Computed values

| Formula | Space group | Theory | Cell parameter a [Å] | Lattice parameter c [Å] | Crystal density [g/cc] | Mean nearest-neighbour (NN) spacing [Å] | Shortest center-to-vertex distance in the In coordination polyhedron [Å] | Longest In–X distance (X = first-shell neighbor) [Å] | expt. |
|---|---|---|---|---|---|---|---|---|---|
| InN | P42/mnm | HSE06 | 6.054 | 3.537 | 6.602 | 2.128 | 2.128 | 2.190 | InN (wurtzite, P63mc): density 6.91 g/cm³ (X-ray) |